DFT results

Task: estimate the r²SCAN result for recoil-free γ-ray resonance absorption by tin-119 in tetragonal Mn3Ni12Sn (P4/mmm, no. 123).
Answer: tin isomer shift referenced to SnO2 or CaSnO3 1.37 mm/s, Sn quadrupole splitting -0.14 mm/s, electric field gradient Vzz at Sn 1.74 ×10²¹ V/m² and EFG asymmetry (Sn) 0.00

Q: What does r²SCAN give for CeCrB4 (Pbam)?
A: The V/N is 10.3 A^3/atom.

Task: estimate the r2SCAN+rVV10 result for monoclinic MoO4Zn (C2/c, no. 15).
Answer: ∂Eg/∂p -74.5 meV/GPa, calculated V(dE_g/dV) 3.11 eV, calculated aV (lowest direct gap) 3.70 eV and bulk modulus 41.7 GPa

Task: estimate the r²SCAN result for orthorhombic HfNi2Pt (Cmcm, no. 63).
Answer: volume-normalised absorption cross-section of a small spherical particle in water over 400–700 nm 11 μm²/μm³ and volume-normalised absorption cross-section of a small spherical particle in water over 700–1350 nm 2.6 μm²/μm³

Task: estimate the r2SCAN+rVV10 result for rhombohedral CCsEr6I12 (R-3, no. 148).
Answer: ab-plane hole mass 6.2 m0 and m*h,∥c 16 m0

Q: What does r²SCAN give for rhombohedral BiKO8S2 (R32, no. 155)?
A: The electron effective mass in the ab plane is 8.4 m0 and the me* along c is 5.3 m0.

Task: estimate the r²SCAN result for orthorhombic Ga2LaPd (Cmmm, no. 65).
Answer: reflectance (λ = 450 nm) 44 %, reflectance (λ = 550 nm) 52 %, reflectance (λ = 633 nm) 59 % and reflectance (λ = 650 nm) 61 %

Q: What does r2SCAN+rVV10 give for monoclinic BiCa2GaP (P21/m, no. 11)?
A: The electric field gradient Vzz at Ga is -6.86 ×10²¹ V/m², the EFG asymmetry (Ga) is 0.32, the magnitude of CQ(Ga) is 28.4 MHz, the highest zero-field quadrupole resonance frequency of the Ga nuclei is 14.4 MHz, the electric field gradient Vzz at Bi is -37.6 ×10²¹ V/m² and the EFG asymmetry (Bi) is 0.11.

Task: estimate the r²SCAN result for Hf2Fe5GeB2 (P4/mbm).
Answer: electronic DOS at the Fermi energy 0.45 per eV per atom

Q: What does HSE06 give for triclinic AgF8H2Sb (P-1, no. 2)?
A: The calculated band gap is 4.49 eV.

Q: What does r2SCAN+rVV10 give for rhombohedral As2Cs2Na2Zn (R-3m, no. 166)?
A: The electric field gradient Vzz at As is 4.59 ×10²¹ V/m², the EFG asymmetry (As) is 0.00, the magnitude of CQ(As) is 34.5 MHz and the highest zero-field quadrupole resonance frequency of the As nuclei is 17.3 MHz.

Q: What does r²SCAN give for tetragonal Co2RuTa (P4/mmm, no. 123)?
A: The Co-site μ_spin magnitude (incl. SOC) is 1.43 Bohr magnetons.

Q: What does r²SCAN give for rhombohedral CuRh2Sc4Zn (R-3m, no. 166)?
A: The C11 is 174 GPa, the C12 is 89.4 GPa, the C13 is 84.9 GPa, the C33 is 178 GPa, the C44 is 38.0 GPa and the C14 is -6.3 GPa.

Task: estimate the r²SCAN result for orthorhombic CRu2ScSi (Cmcm, no. 63).
Answer: shortest Ru–C bond length 1.84 angstrom, shortest Ru–Si bond length 2.41 angstrom and shortest Sc–C bond length 2.56 angstrom

Q: What does r2SCAN+rVV10 give for monoclinic BiCl4Na (C2/c, no. 15)?
A: The magnitude of CQ(Bi) is 82.1 MHz and the highest zero-field quadrupole resonance frequency of the Bi nuclei is 13.2 MHz.

Q: What does r²SCAN give for CuIn3Ga3Ge2 (P-62m)?
A: The colour parameter L* is 93, the a* coordinate in CIELAB color space is -1, the CIELAB b* is 0.00 and the CIELAB chroma is 1.

Task: estimate the r2SCAN+rVV10 result for orthorhombic CuHfInSeTe2 (Cmcm, no. 63).
Answer: ∂Eg/∂p -142 meV/GPa, calculated V(dE_g/dV) 5.70 eV, calculated aV (lowest direct gap) 5.70 eV and bulk modulus 40.0 GPa

Task: estimate the HSE06 result for monoclinic Br6Cs2KNb (C2/m, no. 12).
Answer: calculated band gap 1.56 eV

Q: What does HSE06 give for KAuCl4 (P21/c)?
A: The calculated minimum direct band gap is 2.56 eV, the calculated energy gap including spin-orbit interaction is 2.59 eV and the calculated min. direct gap (incl. SOC) is 2.59 eV.

Q: What does r²SCAN give for Th4P3N2 (C2/m)?
A: The volume-normalised absorption cross-section of a small spherical particle in water over 400–700 nm is 7.2 μm²/μm³ and the volume-normalised absorption cross-section of a small spherical particle in water over 700–1350 nm is 4.0 μm²/μm³.

Q: What does r²SCAN give for monoclinic C3Ga3Sc2Zr4 (C2/c, no. 15)?
A: The ħω_p is 2.74 eV, the root-mean-square Fermi velocity is 3.90 ×10⁵ m/s, the electrical resistivity times electron MFP is 26.0 ×10⁻¹⁶ Ω m², the lowest plasma frequency ωp is 1.55 eV, the maximum plasma frequency is 3.26 eV and the ρλ along the most favorable axis is 18.7 ×10⁻¹⁶ Ω m².

Q: What does r²SCAN give for tetragonal Si2Ta2V (P4/mbm, no. 127)?
A: The saturation magnetization is 0.13 T and the spin polarization P at the Fermi energy is 29 %.

Q: What does r2SCAN+U+rVV10 give for triclinic AuBr6CuRb (P1, no. 1)?
A: The shortest Cu–Br bond length is 2.35 angstrom, the shortest Au–Br bond length is 2.42 angstrom and the shortest Rb–Br bond length is 3.43 angstrom.

Q: What does r²SCAN give for tetragonal AuCo2Ta (P4/mmm, no. 123)?
A: The V/N is 13.8 A^3/atom.